First-principles data

Pt5Cu2Ga (space group Pbam, #55) was studied in r²SCAN, where its 4p-projected electron count per Ga site in the occupied bands equals 2.3 and its normalized first moment of the occupied Ga 4p projected density of states about EF equals -4.78 eV.